Calculated properties

With DFT-r2SCAN, we obtain for the neutral Vac<sub>Fe</sub> defect in half-Heusler TaFeSb (No. 216) (24-atom cell) an average displacement of first-nearest-neighbor atoms away from the defect site of -0.056 angstrom and a greatest distance moved by any host atom of 0.107 angstrom.
Calculations on a neutral As-on-Al antisite in ScAlPAs (Pmn21) (32-atom cell) with DFT-PBEsol yield an average displacement of first-nearest-neighbor atoms away from the defect site of 0.049 angstrom and a greatest distance moved by any host atom of 0.169 angstrom.
Calculations on the neutral Te<sub>Se</sub> defect (site 2 of 7) in W<sub>4</sub>Se<sub>7</sub>Te (No. 156) (36-atom cell) with PBE+D3(BJ) yield an average displacement of first-nearest-neighbor atoms away from the defect site of 0.065 angstrom and a greatest distance moved by any host atom of 0.076 angstrom.
Calculations on a neutral Zn vacancy in MgZnSiO4 (I212121) (28-atom cell) with DFT-PBEsol yield an average displacement of first-nearest-neighbor atoms away from the defect site of 0.171 angstrom and a greatest distance moved by any host atom of 0.370 angstrom.
With rev-vdW-DF2, we obtain for the neutral Vac<sub>Mo</sub> defect in WMoTe<sub>4</sub> (No. 187) (under -1.5% of biaxial strain in the (0001) plane, 24-atom cell) an average displacement of first-nearest-neighbor atoms away from the defect site of -0.079 angstrom and a greatest distance moved by any host atom of 0.092 angstrom.
With DFT-PBEsol, we obtain for the neutral Vac<sub>P</sub> defect in cubic Ag<sub>3</sub>PO<sub>4</sub> (32-atom cell) an average displacement of first-nearest-neighbor atoms away from the defect site of 0.411 angstrom and a greatest distance moved by any host atom of 0.411 angstrom.
Calculations on a neutral Al vacancy in In2AlP2As (Imm2) (30-atom cell) with DFT-r2SCAN yield an average displacement of first-nearest-neighbor atoms away from the defect site of -0.156 angstrom and a greatest distance moved by any host atom of 0.190 angstrom.
With DFT-PBE, we obtain for the neutral Ge<sub>Fe</sub> defect in L12 Fe<sub>3</sub>Ge (32-atom cell) an average displacement of first-nearest-neighbor atoms away from the defect site of 0.027 angstrom and a greatest distance moved by any host atom of 0.127 angstrom.
Calculations on the neutral Vac<sub>As</sub> defect (next to 1 Al and 3 Ga) in GaAl<sub>2</sub>As<sub>2</sub>Sb (No. 156) (24-atom cell) with DFT-r2SCAN yield an average displacement of first-nearest-neighbor atoms away from the defect site of -0.343 angstrom and a greatest distance moved by any host atom of 0.952 angstrom.
With r2SCAN+D3(BJ), we obtain for the neutral S<sub>Mo</sub> defect (next to 6 Se) in MoSSe (No. 187) (24-atom cell) an average displacement of first-nearest-neighbor atoms away from the defect site of 0.050 angstrom and a greatest distance moved by any host atom of 0.100 angstrom.
With DFT-PBEsol, we obtain for the neutral Vac<sub>Ge</sub> defect (next to 1 Ge and 3 Sn) in SnSi<sub>3</sub>Ge<sub>4</sub> (No. 156) (32-atom cell) an average displacement of first-nearest-neighbor atoms away from the defect site of -0.417 angstrom and a greatest distance moved by any host atom of 0.426 angstrom.
With DFT-PBE, we obtain for the neutral Vac<sub>Se</sub> defect in rocksalt PbSe (32-atom cell) an average displacement of first-nearest-neighbor atoms away from the defect site of 0.024 angstrom and a greatest distance moved by any host atom of 0.024 angstrom.
Calculations on the neutral Vac<sub>Si</sub> defect (site 2 of 2) in Ge<sub>3</sub>Si<sub>3</sub>N<sub>8</sub> (No. 5) (28-atom cell) with DFT-PBEsol yield an average displacement of first-nearest-neighbor atoms away from the defect site of 0.147 angstrom and a greatest distance moved by any host atom of 0.215 angstrom.
With DFT-PBE, we obtain for the neutral In<sub>Ni</sub> defect in Heusler Ni<sub>2</sub>MnIn (32-atom cell) an average displacement of first-nearest-neighbor atoms away from the defect site of 0.127 angstrom and a greatest distance moved by any host atom of 0.141 angstrom.
Calculations on the neutral Al<sub>Sb</sub> defect in Al<sub>4</sub>PAs<sub>2</sub>Sb (No. 160) (32-atom cell) with DFT-PBEsol yield an average displacement of first-nearest-neighbor atoms away from the defect site of -0.058 angstrom and a greatest distance moved by any host atom of 0.138 angstrom.
Calculations on the neutral Si<sub>Sn</sub> defect in Si<sub>2</sub>GeSn (No. 115) (32-atom cell) with DFT-PBEsol yield an average displacement of first-nearest-neighbor atoms away from the defect site of -0.173 angstrom and a greatest distance moved by any host atom of 0.173 angstrom.
With PBE+D3(BJ), we obtain for the neutral Se<sub>Sb</sub> defect (site 3 of 3) in BiSb<sub>3</sub>Se<sub>2</sub>Te<sub>4</sub> (No. 8) (30-atom cell) an average displacement of first-nearest-neighbor atoms away from the defect site of -0.030 angstrom and a greatest distance moved by any host atom of 0.187 angstrom.
Calculations on the neutral Vac<sub>In</sub> defect in Cu<sub>2</sub>InAlSe<sub>4</sub> (No. 82) (32-atom cell) with DFT-PBE yield an average displacement of first-nearest-neighbor atoms away from the defect site of -0.166 angstrom and a greatest distance moved by any host atom of 0.178 angstrom.
With DFT-PBE, we obtain for a neutral Sn-on-Pb antisite in SnPb2SiGe4 (Amm2) (32-atom cell) an average displacement of first-nearest-neighbor atoms away from the defect site of -0.061 angstrom and a greatest distance moved by any host atom of 0.069 angstrom.
With DFT-r2SCAN, we obtain for the neutral Vac<sub>Ta</sub> defect (site 2 of 2) in Ta<sub>4</sub>NbN<sub>5</sub> (No. 187) (40-atom cell) an average displacement of first-nearest-neighbor atoms away from the defect site of 0.070 angstrom and a greatest distance moved by any host atom of 0.155 angstrom.
Calculations on a neutral N vacancy (next to 5 Ta) in TaNbN2 (Pm) (24-atom cell) with DFT-PBE yield an average displacement of first-nearest-neighbor atoms away from the defect site of -0.009 angstrom and a greatest distance moved by any host atom of 0.092 angstrom.
With PBE+D3(BJ), we obtain for the neutral Pt<sub>Se</sub> defect (site 2 of 4) in Pt<sub>5</sub>S<sub>2</sub>Se<sub>8</sub> (No. 164) (45-atom cell) an average displacement of first-nearest-neighbor atoms away from the defect site of -0.048 angstrom and a greatest distance moved by any host atom of 0.156 angstrom.
Calculations on the neutral Vac<sub>Hf</sub> defect in hafnon (HfSiO<sub>4</sub>) (36-atom cell) with DFT-PBE yield an average displacement of first-nearest-neighbor atoms away from the defect site of 0.144 angstrom and a greatest distance moved by any host atom of 0.186 angstrom.
With DFT-PBE, we obtain for the neutral Vac<sub>In</sub> defect in InAlSe<sub>3</sub> (No. 161) (30-atom cell) an average displacement of first-nearest-neighbor atoms away from the defect site of -0.100 angstrom and a greatest distance moved by any host atom of 0.168 angstrom.
With DFT-PBEsol, we obtain for V_Li (q = 0) in HT-CoLiO2 (28-atom simulation cell) an average displacement of first-nearest-neighbor atoms away from the defect site of 0.047 angstrom and a greatest distance moved by any host atom of 0.081 angstrom.
With DFT-PBEsol, we obtain for the neutral Vac<sub>N</sub> defect (site 2 of 2) in phenacite-type Ge<sub>3</sub>N<sub>4</sub> (28-atom cell) an average displacement of first-nearest-neighbor atoms away from the defect site of -0.089 angstrom and a greatest distance moved by any host atom of 0.109 angstrom.
With DFT-PBEsol, we obtain for the neutral Vac<sub>Cu</sub> defect (site 1 of 2) in Cu<sub>2</sub>GaAlSe<sub>4</sub> (No. 82) (40-atom cell) an average displacement of first-nearest-neighbor atoms away from the defect site of -0.119 angstrom and a greatest distance moved by any host atom of 0.122 angstrom.
Calculations on the neutral Vac<sub>Zn</sub> defect (site 3 of 6) in Zn<sub>6</sub>S<sub>4</sub>SeTe (No. 156) (36-atom cell) with DFT-PBEsol yield an average displacement of first-nearest-neighbor atoms away from the defect site of -0.054 angstrom and a greatest distance moved by any host atom of 0.225 angstrom.
With DFT-PBE, we obtain for a neutral Sn vacancy in Pb2SnSe3 (P-3m1) (24-atom cell) an average displacement of first-nearest-neighbor atoms away from the defect site of 0.025 angstrom and a greatest distance moved by any host atom of 0.117 angstrom.
With DFT-PBEsol, we obtain for the neutral Sn<sub>Ge</sub> defect in Sn<sub>2</sub>GeSi<sub>5</sub> (No. 160) (32-atom cell) an average displacement of first-nearest-neighbor atoms away from the defect site of 0.113 angstrom and a greatest distance moved by any host atom of 0.113 angstrom.
Calculations on the neutral Vac<sub>C</sub> defect (site 4 of 4) in ZrTa<sub>2</sub>C<sub>3</sub> (No. 47) (24-atom cell) with DFT-PBE yield an average displacement of first-nearest-neighbor atoms away from the defect site of 0.105 angstrom and a greatest distance moved by any host atom of 0.157 angstrom.
Calculations on the neutral Vac<sub>Co</sub> defect (site 2 of 2) in LiCo<sub>3</sub>O<sub>6</sub> (No. 12) (30-atom cell) with DFT-PBEsol yield an average displacement of first-nearest-neighbor atoms away from the defect site of 0.147 angstrom and a greatest distance moved by any host atom of 1.672 angstrom.